Crystal; Symmetry; System; Method; Result
Al₃YN₄; Cm; carbon-for-nitrogen substitution (site 3 of 8), 12.5% C-doped; MS2; "net spin moment of the cell 1 μB; largest spin moment on one atom 0.338 μB"
Al2Ni; P-3m1; -; PBEsol; density of states within about 0.4 eV of the Fermi level 0.439 states/eV per atom